DFT results

uncoated NiAl(110) substrate, ordered monolayer of the thiol C7H8S (R-SH → RS* + ½ H2, R = benzyl), molecular coverage 3.46 nm⁻², 2 per periodic cell by rev-vdW-DF2 (remark: not checked against measurements) => reaction energy per molecule relative to the uncoated surface and gas-phase molecules (negative = favorable) -1.56 eV, ΔE$_{rxn}$ per unit area (vs uncoated surface + gas, negative if exothermic) -5.4 eV/nm², bare-surface work function Φ$_0$ 4.89 eV
H interstitial near the amorphous La$_2$O$_3$/amorphous HfO$_2$ interface, 0.7 Å from interface 1 in a-La$_2$O$_3$, bonded to 1 O for q = +1 and to 1 Hf + 2 La for q = -1 by HSE06 hybrid DFT (remark: one site in one model; not converged with the cell's size; its depth differs with its charge; this method missed its lab check; includes rebonding) => total mass-weighted displacement, +1/-1 20.3 amu^½ Å
cubic vanadium (Im$\bar{3}$m, cubic), tensile loading in the [111] direction, uniaxial stress state by GGA-PBEsol (remark: past the first instability in r2SCAN) => true tensile stress σ at ε = 27.5% 30.0 GPa, true tensile stress σ at ε = 30% 31.9 GPa, true tensile stress σ at ε = 32.5% 33.4 GPa, true tensile stress σ at ε = 35% 34.3 GPa, true tensile stress σ at ε = 37.5% 34.3 GPa, true tensile stress σ at ε = 40% 33.3 GPa
monoclinic HfO2 (P21/c), Lu on Hf's site next to Si on Hf's site, charge 0, spin 1/2, about C1 symmetry, nucleus: Si with 5 O at 1.67 to 1.84 Å, part of the defect, 2.95 Å from the atom with the most spin by PBEsol on HSE06 geometries (remark: a lower, rearranged state exists) => Voronoi spin population of the atom -0.002 electrons
surface reaction CHCCHCHCO_ads → CHCHCCH_ads + CO_ads over Ir(100) by rev-vdW-DF2 => stretched C–C distance of the dissociating bond in the transition state 1.73 Å, imaginary frequency of the transition state (magnitude, rigid slab) 347 cm^-1, Q$_{ads}$^TS (Bader, net) -0.63 e, ΔZPE‡ (forward) -0.06 eV
amorphous In-Ga-Zn oxide (In:Ga:Zn = 10:1:1), In atom (with a share of the trapped electrons; neighbours O at 2.06, 2.15, 2.30 and 2.40 Å; H at 1.75 Å; nearest metal Ga at 3.24 Å; 1.75 Å from the defect) at an O vacancy with one H 2.7 Å away (charge -1; as H on metal; the missing O was bonded to 3 In; the metals nearest to the vacant site are Ga at 1.6 Å, In at 2.1 Å, In at 2.1 Å, In at 2.2 Å and In at 3.9 Å) by r2SCAN ΔSCF (remark: not checked against measurements; a learned potential made the glass; it may ionize in a larger cell; metals trap two of the electrons, and in HSE06 such forms are almost never as stable as charge +1; without the cell's charged background, about 0.2 eV higher per unit of positive charge) => In 3d core-level binding energy shift relative to the In average in the defect-free film -0.03 eV
ZrSiO$_4$ (amorphous), one H2O molecule by PBE0-D3(BJ) on r2SCAN+rVV10 geometries (remark: not checked against measurements; a learned potential made the glass; for the intact gas, which may also react with the glass; in some cells one of the path's saddles is unconfirmed, so the barrier may be too low, or a lower path may be missing) => 5-cell median of the bottleneck energy on the easiest permeation path through the glass, relative to the permeant in vacuum 0.66 eV, overall diffusion barrier along the optimal minimum-energy path (MEP) through the glass, referenced to the lowest-energy site (5-cell median) 1.67 eV
gallium arsenide, (V$_{As}$–Be$_{Ga}$) defect complex, charge 0, Cs symmetry, local vibrational mode: the 2nd highest of 3, mainly a stretch of As-Be by r2SCAN meta-GGA => mode kinetic energy fraction on the defect Be 0.93, squared amplitude of the normalised mass-weighted eigenvector on one As atom at a distance of 2.21 Å from the defect Be 0.04, angle of the mode eigenvector to a ⟨111⟩ axis at the defect's beryllium atom 19 °
Si$_2$H$_6$ decomposition (Si$_2$H$_6$* → 2 SiH$_3$*) on Si-terminated Mo$_3$Si(110) predosed with 3.0 CO per nm², slab cell with a surface area of 1.35 nm² by harmonic transition-state theory on RPBE//rev-vdW-DF2 (remark: an adsorbate has partly split) => base-10 logarithm of the forward reaction rate constant in s⁻¹ at 200 °C 11.4, base-10 logarithm of the forward reaction rate constant in s⁻¹ at 300 °C 11.6, base-10 logarithm of the forward reaction rate constant in s⁻¹ at 400 °C 11.8
unsupported 6-cation-layer slab model of the rutile (P42/mnm) TiO$_2$ (110) surface, 2×1 cell, bare, 2 Sm_Ti + 1 V_O per 38 Å² cell, dopants in the second cation layer by one-shot HSE06 on r2SCAN+rVV10 orbitals and geometries (remark: the same calculation in r2SCAN+rVV10 missed its lab check) => ΔE$_{seg}$ from the slab center, negative if favorable -0.270 eV per Sm
α-alumina (R$\bar{3}$c, rhombohedral), (Zr$_{Al}$–Si$_{Al}$) defect complex, charge -1, spin 1/2, about C1 symmetry, nucleus: Al with 6 O at 1.73 to 2.03 Å, 2.89 Å from the atom with the most spin by DD-PBE0 on HSE06 geometries (remark: this charge is never the stable one; the isotropic part lacks core polarization) => ²⁷Al Fermi contact coupling A$_{iso}$ 25.3 MHz, ²⁷Al anisotropic hyperfine constant b (A∥ = a + 2b) 0.78 MHz
gas-phase NH$_3$ addition to W((CH$_3$)$_3$CN)2(N(CH$_3$)$_2$)2 forming W((CH$_3$)$_3$CNH)((CH$_3$)$_3$CN)(N(CH$_3$)$_2$)2(NH$_2$) by ωB97M-V//ωB97X-D3(BJ) (remark: not checked against measurements) => heat of reaction ΔH at 298 K -0.7 kJ mol⁻¹, Δ$_r$G(100 °C, 1 bar) 68.3 kJ mol⁻¹, Δ$_r$G(200 °C, 1 bar) 85.6 kJ mol⁻¹, Δ$_r$G(300 °C, 1 bar) 102.5 kJ mol⁻¹, Δ$_r$G(400 °C, 1 bar) 118.9 kJ mol⁻¹
gallium nitride, point defect Re$_{Ga}$, orientation-averaged, defect charge +2, spin moment 2 μ$_B$, concentration 1·10²⁰ cm⁻³, neglecting scattering by free electrons and holes by HSE06 (partly with r2SCAN force constants) + T-matrix and Boltzmann transport (remark: the same calculation in r2SCAN missed its lab check on dopants that give free carriers; leaves out scattering by the defect's spin or reorientation; from a small supercell, whose images affect the defect strongly) => lattice thermal conductivity κ$_L$ at room temperature in the mass-only approximation for defect scattering 115 W/m-K
Al$_2$SiO$_5$ (amorphous), reaction Al-O + H2 → Al-H + H-O of one molecule with one Al-O bond, single typical site: bond length 1.74 Å, Al under attack with 4 O neighbors, departing O with 3 Al neighbors and angles to the bond of 100° and 129° by r2SCAN+rVV10 (remark: not checked against measurements; a learned potential made the glass; the search is unsure in glasses with a metal) => ΔE(free molecule + empty glass → pre-reaction complex) 1.09 eV
vertical stack of monolayer ZrS$_2$ (top) and polar monolayer CuBiP$_2$S$_6$ (bottom), √3×√3-on-1×1 heterostructure, rotation angle θ = 30°, misfit strain in the polar layer, which is polarized away from the ZrS$_2$ on its Cu-free side by rev-vdW-DF2 (remark: not checked against measurements) => vacuum-aligned VBM (upper-side vacuum) -6.474 eV, conduction-band minimum (CBM) measured from the upper-surface vacuum level -5.491 eV
hexagonal vanadium aluminum carbide (P6$_3$/mmc, hexagonal), point defect O$_{i}$, lowest-energy site, O coordinated by 3 Al and 2 V by r2SCAN meta-GGA => d$_{min}$(O-Al) 1.85 Å, d$_{min}$(O-V) 2.14 Å, d(O–nearest ideal Al site) 1.67 Å